{"formula": "cubic CoFe", "sg": "No. 221", "xc": "PBEsol", "electronic DOS in a window of about ±0.2 eV centered on the Fermi energy [states/eV per atom]": 0.819, "avg. Fermi velocity vF [10⁵ m/s]": 3.235, "spin polarization near the Fermi level [%]": -67.12, "highest spin magnetic moment among all atomic sites [μ_B]": 2.683, "MAE (positive for easy axis) [meV/atom]": 0.000, "MCA energy density (+ easy axis, − easy plane) [MJ/m³]": 0.000, "experiment": "ordered moment 2.9 μB (for Fe, ordered alloy, neutron diffraction and magnetometer); Fe0.5Co0.5 (alloy): magnetic anisotropy constant -0.0068 MJ/m³ (293 K, K1; composition in %)"}